Relaxed structures from a DFT study of the aqueous cleavage of the Si-N bond of SiF3-NHBH2 (a cluster model of SiBN) by HF; 3 further explicit waters

They can include metastable forms and fragments. Learned potentials proposed many of the starting structures.

The reactants' complex (1 B, 4 F, 10 H, 1 N, 3 O and 1 Si atoms, singlet), relaxed in B3LYP-D4 in a continuum of water:
20
pbc="F F F"
B 0.253 0.365 2.187
N 0.088 -0.635 1.202
Si -1.214 -1.699 1.105
F -2.554 -1.06 0.534
F -1.62 -2.272 2.531
F -0.867 -2.941 0.178
F -0.904 -0.704 -2.141
O -1.205 1.555 -1.339
O 1.722 -0.632 -1.277
O 1.378 2.074 -0.843
H 1.213 1.092 2.138
H -0.572 0.471 3.062
H 0.79 -0.692 0.451
H -1.068 0.247 -1.797
H -1.712 1.562 -0.512
H -0.278 1.84 -1.093
H 1.657 1.139 -0.989
H 2.437 -1.117 -1.714
H 0.907 -0.829 -1.781
H 1.547 2.238 0.098

The products' complex (1 B, 4 F, 10 H, 1 N, 3 O and 1 Si atoms, singlet), relaxed in B3LYP-D4 in a continuum of water:
20
pbc="F F F"
B 1.457 -1.189 1.53
N 2.54 -0.379 1.168
Si -2.419 -0.231 0.234
F -3.733 -0.101 -0.722
F -3.321 0.275 1.565
F -1.509 -0.745 -1.103
F -2.155 -1.674 0.947
O -1.361 1.058 0.421
O 0.966 1.356 -0.569
O 0.55 0.059 -2.699
H 1.199 -2.16 0.862
H 0.782 -0.879 2.481
H 2.874 0.383 1.756
H 0.306 0.598 -3.469
H -1.56 1.651 1.163
H 0.024 1.277 -0.155
H 3.21 -0.649 0.45
H 0.889 0.882 -1.493
H 1.551 0.788 -0.002
H -0.29 -0.32 -2.364

An intermediate (1 B, 4 F, 10 H, 1 N, 3 O and 1 Si atoms, singlet), relaxed in B3LYP-D4 in a continuum of water:
20
pbc="F F F"
B 0.813 0.442 -2.072
N -0.44 -0.136 -1.809
Si -1.816 0.357 -0.86
F -2.977 1.354 -1.44
F -1.992 -0.178 0.696
F -1.019 1.731 -0.232
F -2.71 -0.977 -1.386
O -0.247 -2.094 1.714
O 1.837 -0.732 1.293
O 1.067 1.638 1.461
H 1.581 -0.149 -2.799
H 1.132 1.503 -1.599
H -0.601 -1.024 -2.285
H 0.314 1.739 0.833
H -0.369 -2.29 2.657
H -0.989 -1.507 1.467
H 2.143 -0.917 0.387
H 1.543 0.286 1.338
H 0.991 -1.318 1.47
H 1.741 2.271 1.165

An intermediate (1 B, 4 F, 10 H, 1 N, 3 O and 1 Si atoms, singlet), relaxed in B3LYP-D4 in a continuum of water:
20
pbc="F F F"
B 1.439 1.692 0.877
N 0.73 0.59 0.226
Si 1.583 -0.141 -1.42
F 2.278 -0.753 -2.784
F 0.284 -1.09 -1.552
F 2.815 -0.606 -0.483
F 1.534 1.361 -2.02
O -2.033 1 -0.621
O -2.311 -1.509 0.585
O 0.139 -1.744 1.807
H 1.149 2.82 0.584
H 2.306 1.432 1.666
H 0.639 -0.243 0.845
H -0.222 0.861 -0.082
H -2.197 1.007 -1.577
H -2.56 1.736 -0.27
H -3.081 -1.501 1.173
H -2.292 -0.616 0.172
H -0.765 -1.747 1.405
H 0.566 -2.547 1.47
